Computed values

Compound & Space group & System & Method & Remark & Result & expt. \\
\hline
V3MnIr4 & Cmmm & Ru substituting for Ir (site 2 of 2), 1 in 16 & PBEsol & - & electronic DOS in a window of about ±0.4 eV centered on the Fermi energy 0.892 states/eV per atom; spin polarisation near the Fermi level -0.85 %; net spin magnetisation per cell 2.679 Bohr magnetons; maximum local spin moment 1.730 Bohr magnetons & - \\
Al$_3$Ga$_2$In$_2$N$_7$ & R3m & substitutional Ge impurity at the Ga site (GeGa) (site 1 of 2), 1 in 6 & r2SCAN & - & unit cell dimension a 3.236 Å; lattice parameter c 56.40 Å; average nearest-neighbor distance at the 4-coordinate dopant site 1.904 Å; relative change in volume per atom 0.605 % & - \\
B$_5$Ga$_2$N$_6$P & R3m & substitutional C impurity at the N site (CN) (site 1 of 6), 4.17% C & r2SCAN & - & electronic DOS in a window of about ±0.4 eV centered on the Fermi energy 0.018 states/eV per atom & - \\
Hf$_4$Se & - & thin (100)-oriented layer, about 8 Å thick & LDA & - & work function 3.54 eV & - \\
TiRuGe & Pnma & - & PBEsol & - & electronic DOS in a window of about ±0.4 eV centered on the Fermi energy 0.589 states/eV per atom & - \\
InAlN2 & Pmn21 & neutral N interstitial, 32-atom cell, from the pure elements & SOGGA11 & doubtful: it includes the strain energy of another functional's geometry & energy of formation 4.71 eV & - \\
O$_3$SrTi & R$\bar{3}$c & neutral Sr vacancy (VSr), 40-atom cell & r2SCAN-L & - & theoretical widest band gap in the vicinity of the Fermi level 2.122 eV; theoretical HOMO-LUMO gap 0.000 eV & undoped O3SrTi (Pm-3m): band gap 3.2 eV (298 K) \\
GeN$_3$YZn & Cc & neutral N vacancy (VN) (next to 1 Ge, 2 Y and 1 Zn), 36-atom cell & r2SCAN & - & net spin magnetisation per cell 1 Bohr magnetons; maximum local spin moment 0.073 Bohr magnetons & - \\
Ga4N3P & - & (11-20) film, about 8 Å thick (on the ordered crystal's own axes), with As for the outermost P & r2SCAN & - & theoretical direct band gap 0.756 eV & - \\
Co$_3$Ni$_2$Pt & - & thin (001)-oriented layer, about 10 Å thick & PBEsol & - & work function 4.83 eV & - \\
NbTe4 & C2/c & Pb substituting for Nb, 1 in 6 & HSE06 & doubtful: it includes the strain energy of another functional's geometry & substitution energy 2.58 eV & - \\
GeIn$_2$Te & I$\bar{4}$2d & (110) slab, 6.8 Å film & LDA & - & valence band maximum below the vacuum level 4.78 eV & - \\